When HfS2 (P-3m1) is measured, the band gap is 1.96 eV (n-type). With DFT-HSE06, we obtain for 1T-HfS2 [P-3m1] a calculated band gap of 1.7 eV.

Calculations on the Re-Ru compound ReRu [R-3m] with MACE-MPA-0 (machine-learned potential) yield a cell volume per atom of 15 Å^3/atom.

Calculations on Ga2NP [Pm] (-2% biaxial strain in the (100) plane) with DFT-PBEsol yield a cell volume per atom of 15 Å^3/atom.

With DFT-PBEsol, we obtain for Ag2TaSbO6 [R-3] (+1.8% [1-100]/[0001] shear strain) (remark: doubtful) a direction-averaged hole mass mh (harmonic mean) of 2.095 mₑ.

Calculations on ordered Sn0.1Si0.4Ge0.5 [Cm] with GFN1-xTB (tight binding) yield a direction-averaged hole mass mh (harmonic mean) of 0.164 mₑ, a VRH shear modulus G of 35.68 GPa, an isotropic Young's modulus in the Voigt–Reuss–Hill (VRH) scheme of 92.37 GPa, a Poisson's ratio (Voigt–Reuss–Hill average) of 0.294 and an empirical-model Hv of 5.388 GPa.

Calculations on Sr3PtCrO6 (strontium platinum chromium oxide) [C2/c] with PBE+U yield a lattice constant a of 9.503 Å, a b of 9.804 Å, a lattice parameter c of 6.810 Å and a β (conventional cell) of 91.70 degrees.

Calculations on a 2D slab of SnCdSSe (both in-plane lattice constants changed by +1.6%) with DFT-PBEsol yield an electron affinity (EA) of 3.8 eV.

Calculations on MgCdGa2Al2O8 [Imm2] (+1% uniaxial strain along [100]) with HSE06@PBE yield a calculated direct band gap of 4.437 eV.